DFT results

Calculations on a Zn atom (with a share of the trapped electrons; neighbours O at 1.94, 2.11 and 2.26 Å; nearest metal Zn at 2.37 Å; 3.62 Å from the defect) at interstitial H (charge -1; as a hydroxyl; nearest metals Ga at 2.3 Å, Zn at 2.4 Å, Ga at 2.6 Å, Ga at 2.7 Å and Zn at 2.8 Å) in amorphous Ga-Zn oxide (Ga:Zn = 1:2) with r²SCAN (remark: a learned potential made the glass; it may ionize in a larger cell; metals trap two of the electrons, and in HSE06 such forms are almost never as stable as charge +1) yield a gain of s electrons in the atom's sphere (relative to the same atom without the defect) of 0.13.